First-principles data

When CrW$_2$ (C2/m) is calculated with vdW-DF3-opt1, the volume is 14.4 Å³/atom. When chromatite (CaCrO$_4$) is calculated with B3LYP, the computed smallest direct gap is 3.847 eV. When CaLaAgS$_3$ (P2$_1$/m) is calculated with DFT (PBEsol), the transverse speed of sound in a polycrystal is 2.646 km/s and the elastic Debye temperature is 309.8 K. When Ti$_6$Si$_2$P (P$\bar{6}$2m) is calculated with MS2, the density of states within about 0.2 eV of the Fermi level is 0.378 states/eV per atom. We ran GW (G0W0@r²SCAN) on Ca$_2$MgSe$_3$ (P$\bar{3}$m1) (lattice fixed to that of Ca$_2$MgS$_3$) and found that its computed band gap is 3.52 eV. When Pt2Cu5Ni (I4/mmm) (-2% biaxial strain in the (100) plane) is calculated with HSEsol, the computed band gap is 0.00 eV. We ran HSEsol on Nb$_5$Ag (Cmmm) (uniaxial [100] strain of +3%) and found that its density of states within about 0.2 eV of the Fermi level is 0.683 states/eV per atom. We ran PBEsol+SOC on Sc3As2S (P-3m1) and found that its density of states within about 0.2 eV of the Fermi level is 0.298 states/eV per atom. When PbCoCu$_2$O$_4$ (P4/mmm) is calculated with optB86b-vdW, the density of states within about 0.2 eV of the Fermi level is 0.563 states/eV per atom, the spin polarisation near the Fermi level is -67.25 % and the largest spin moment on one atom is 1.337 μB. We ran DFT (PBEsol) on Ca2Sc3GaTe8 (Pm) and found that its volume is 31.2 Å³/atom. We ran r²SCAN+D3(BJ)-ATM on ZnO (I4/m) and found that its mean electronic relative permittivity is 3.697 and its long-wavelength refractive index (mean over directions) is 1.923. As measured, ZnO (P63mc) has a refractive index of 2.029 (at 589 nm). As measured, ZnO (wurtzite, P63mc) has an electronic permittivity of 3.75. We ran PET-OMat-S (machine-learned potential) on CdSeO$_4$ (Pmn2$_1$) and found that its volume is 14.5 Å³/atom.